With HSE06-D3(BJ)//r²SCAN+rVV10, we obtain for the reaction [C6H6N]* + HfCl4 → Cl* + [C6H6N]HfCl3 at a full inhibitor layer of aniline (bound by aniline + NH2* → C6H6N* + NH3; 3.8 per nm²) on aminated m-HfO2(001) slab carrying bridge-bonded NH2 (3.8 nm⁻²) and bridge-bonded OH (3.8 nm⁻²) (surface cell area 1.06 nm²) (remark: not checked against measurements; in the adsorbed product the ligand only bridges to the surface; the slab has a lower form) a reaction energy before product desorption, relative to the separated reactants of -0.49 eV.

Calculations on the reaction SiH3(NiPr2) → SiH2(NiPr2)* + H* (SiH3(NiPr2) = (diisopropylamino)silane) at a full inhibitor layer of aniline (bound by aniline → C6H6N* + ½ H2; 2.7 per nm²), less one molecule per cell, on W(110) (clean surface) (in-plane cell area 1.48 nm², pressure of the gas 10 Pa) with transition-state theory on optB88-vdW//r²SCAN+rVV10 (remark: not checked against measurements; with estimated vibrations) yield a base-10 logarithm of the unimolecular rate constant from the adsorbed state in s⁻¹ at 250 °C of 11.5.

Calculations on tris(cyclopentadienyl)lanthanum adsorbed on clean TiN(100) (in-plane cell area 1.16 nm², pressure of the gas 10 Pa) with transition-state theory on optB88-vdW//r²SCAN+rVV10 (remark: not checked against measurements) yield a lg θeq for molecular adsorption at 250 °C, with no reactions considered of -2.9.

With r²SCAN+rVV10, we obtain for the reaction MoCl5 → MoCl4* + Cl* at a full inhibitor layer of pyridine (bound by pyridine → C5H4N* + ½ H2; 5.2 per nm²), less one molecule per cell, on distorted bare cubic TaN(100) surface (surface cell area 1.54 nm²) (remark: not checked against measurements; the ideal slab's distortion is peculiar to this cell; the top may be a constrained point on the way into the layer) an apparent activation energy relative to the separated reactants of -2.31 eV and a transition-state destabilization by the inhibitor (positive if raised), inhibited minus uninhibited surface at their respective best sites of 5.08 eV.

Calculations on the reaction [C6H4N3]* + Ru(tmm)(CO)3 → [C6H4N3]Ru(tmm)(CO)2* + CO (Ru(tmm)(CO)3 = tricarbonyl(trimethylenemethane)ruthenium) at a full inhibitor layer of benzotriazole (bound by benzotriazole → C6H4N3* + ½ H2; 4.7 per nm²), less one molecule per cell, on Cu(111) (clean surface) (in-plane cell area 1.48 nm², pressure of the gas 10 Pa) with transition-state theory on r²SCAN+rVV10 (remark: not checked against measurements; with estimated vibrations) yield a log10 of net reaction events per site per second at 150 °C, disregarding competing reactions of -18.2, a log10 of net reaction events per site per second at 250 °C, disregarding competing reactions of -14.9 and a log10 of net reaction events per site per second at 350 °C, disregarding competing reactions of -12.7.

Calculations on the reaction O-[C3H9Si]* + Mn(EtCp)2 → O-Mn(EtCp)* + [C3H9Si]EtCp (Mn(EtCp)2 = bis(ethylcyclopentadienyl)manganese) at a full inhibitor layer of (dimethylamino)trimethylsilane (bound by SiMe3(NMe2) + H* → SiC3H9* + C2H7N; 0.7 per nm²) on methyl-functionalized amorphous SiO2 (model of SiOCH) with 2.8 Si-CH3/nm² and 1.4 OH/nm² (surface cell area 1.45 nm²) with r²SCAN+rVV10 (remark: a spectator ligand has slipped on or left its metal; an unconfirmed saddle; one patch of a glass that a learned potential made; the slab may have a lower form) yield a partial charge of the reacting C atom at the transition state from Bader analysis of -0.38 e.

Calculations on the reaction Al(iBu)3 → C12H26Al* + H* (by C-H scission; Al(iBu)3 = triisobutylaluminium) at a full inhibitor layer of butanethiol (bound by BuSH → C4H9S* + ½ H2; 5.9 per nm²), less one molecule per cell, on bare Mo(110) (1.54 nm² cell, gas at 10 Pa) with transition-state theory on rev-vdW-DF2//r²SCAN+rVV10 (remark: not checked against measurements; an unconfirmed saddle; with estimated vibrations) yield an Arrhenius parameter Ea for the rate constant from the adsorbed state at 250 °C of 1.34 eV, a base-10 logarithm of the unimolecular rate constant from the adsorbed state in s⁻¹ at 250 °C of -1.0, a log10 of the rate constant of the reverse reaction in s⁻¹ at 250 °C of 6.2 and a log10 of the reaction probability per surface collision at 250 °C of -15.3.

With optB88-vdW//r²SCAN+rVV10, we obtain for the reaction Ru(EtCp)2 → C14H17Ru* + H* (by C-H scission; Ru(EtCp)2 = bis(ethylcyclopentadienyl)ruthenium) at a full inhibitor layer of benzenethiol (bound by PhSH → C6H5S* + ½ H2; 1.9 per nm²) on Ru(0001) (clean surface) (surface cell area 1.57 nm²) (remark: not checked against measurements; the inhibitors move aside, over an unknown barrier) an apparent activation energy relative to the separated reactants of 0.38 eV, an activation barrier from the adsorbed state of 1.30 eV, a transition-state destabilization by the inhibitor (positive if raised), inhibited minus uninhibited surface at their respective best sites of 2.05 eV and a reaction energy before product desorption, relative to the separated reactants of 0.13 eV.